Calculated properties

gas-phase reaction Ti(C5Me5)(OiPr)3 → Ti(C5Me5)(OiPr)2 + OiPr / PBE0-D3(BJ) / interatomic distance from titanium to the oxygen atom of the leaving ligand in the reactant: 1.842 Å / total Wiberg-Mayer bond index to the leaving ligand: 0.87 / relaxed stretching force constant of the bond being broken: 299 N/m / net Bader charge on the leaving group in the reactant: -0.60 e / electronic dissociation energy with fragments kept at their geometries in the reactant: 422 kJ/mol